Simulation summary

## ordered Cu₃Sn₀.₅Si₀.₅ (#25), +1.2% uniaxial strain along [010]
PBEsol results
a: 4.122 Å
cell parameter along the b axis: 5.538 Å
c-axis length: 4.484 Å
mass density: 8.567 g/cm^3
mean distance to the closest neighbouring atom: 2.534 Å
shortest Cu–neighbor distance in the first coordination shell: 2.498 Å

## Ga₃ScCu₄O₈ (#164)
PBE results
V/N: 11.8 A^3/atom

## Ga₄ZnCdO₈ (#12)
PBE results
lowest zone-center optical phonon frequency (negative if imaginary): 69.95 cm^-1

## TiCoGe (P-62m)
PBE results
V/N: 13.8 A^3/atom

## Ga2CS (R3m), +2% uniaxial strain along [0001]
HSE06@PBE results
theoretical band gap: 1.79 eV

## NbS₂ (#141)
PBE results
V/N: 19.4 A^3/atom

## Sn₂Mg₅O₇ (#12)
HSE03 results
theoretical band gap: 1.54 eV

## CrKAs₂O₇ (#5), -4.5% biaxial strain in the (001) plane
PBE results
magnetization M: 0.27 μB/atom

## ScInN2 (P3m1), -3% biaxial strain in the (0001) plane
r2SCAN results
lowest zone-center optical phonon frequency (negative if imaginary): 111.0 cm^-1
direction-averaged optical dielectric constant: 6.163

## Ta₂ScLuO₈ (#3)
SevenNet-l3i5 (machine-learned potential) results
remark: without LO-TO splitting
maximum zone-center phonon frequency (no LO-TO splitting): 797 cm^-1

## HfSr₄O₆ (#167)
PBE results
V/N: 16.1 A^3/atom

## zincite (ZnO), -2.4% biaxial strain in the (0001) plane, other dimensions held
PBEsol results
half-trace of the in-plane stress tensor (compression negative): -8.542 GPa

## Zr2TlC (P63/mmc)
revTPSS results
DOS near EF (about ±0.2 eV): 0.287 states/eV per atom

## Pb₃Ge₂Si (#156)
MACE-MPA-0 (machine-learned potential) results
polycrystalline shear modulus in the Voigt-Reuss-Hill approximation: 13.73 GPa
polycrystalline Young's modulus (Hill): 36.75 GPa
elastic modulus C11: 59.19 GPa
elastic modulus C12: 29.22 GPa
elastic modulus C13: 25.37 GPa
elastic modulus C33: 61.68 GPa

## Cu₅Ta₂Ti₃ (#156)
LDA+SOC results
remark: doubtful: it includes the strain energy of another functional's geometry
ΔEf: 0.18 eV atom⁻¹

## ordered Mg₀.₅Zn₀.₅Te (#166)
rSCAN results
⟨vF⟩: 4.186 10⁵ m/s